Calculated properties

orthorhombic CdPb3SSe3 (space group Imm2, orthorhombic), +1% biaxial strain in the (001) plane by HSE06 -> computed E_g^dir 1.606 eV
tetragonal GaNiV (space group I4mm, tetragonal), on the lattice of VRuGa by r2SCAN -> mean distance to the closest neighbouring atom 2.545 Å, ⟨d⟩ from the Ni site to its 14 NNs 2.757 Å